Calculations on Ge2Si2TaW (P4mm, no. 99) with PBEsol yield a near-Fermi-level density of states (DOS, window half-width ≈ 0.2 eV) of 0.240 states/eV per atom.

With PBEsol, we obtain for CdSnPbCl6 (P312) a formation enthalpy of -1.06 eV/atom.

With PBE, we obtain for CdMgSSe (P3m1, no. 156) (biaxially strained by +1.2% in the (10-10) plane) (remark: without LO-TO splitting) an ω_max(Γ) of 289 cm^-1.

Calculations on Al5As2P2Sb (I-4m2, no. 119) with PET-OMAD-S+D3(BJ) (machine-learned potential) yield a lowest ω_opt(Γ) (< 0 if imaginary) of 57.88 cm^-1.